Computed values

At the DFT-PBEsol level, the band of the Si-O stretch of OH bonded to Si (mixed with the bend of OH bonded to Si; motion of the slab's own bonds; the lower in wavenumber of 2 such; 2 modes per cell) at the reacting site before the step O-MoCl4* + H2O → O-MoCl3(OH)* + HCl (earlier: MoCl5 binds at O-H and loses Cl as HCl) on alpha-cristobalite SiO2 (101) surface carrying 4.9 × 10¹⁴ single silanols/cm² (slab model with a cell area of 1.6 nm²) (remark: not checked against measurements) shows an IIR per cell (E ⊥ surface) of 33 km/mol.
According to DFT-PBEsol, the band of the C-C stretch of CH bonded to C and Si (one mode per cell) at the reacting site after the step C2H2(g) → C2H2* (at the two atoms of one dimer (bare Si and bare Si)) on otherwise H-terminated Si(001)-2×1 (slab model with a cell area of 2.4 nm²) (remark: not checked against measurements; the product may have lower forms; rough, from few k-points) has an IR intensity per cell summed over both in-plane directions of 0.0 km/mol.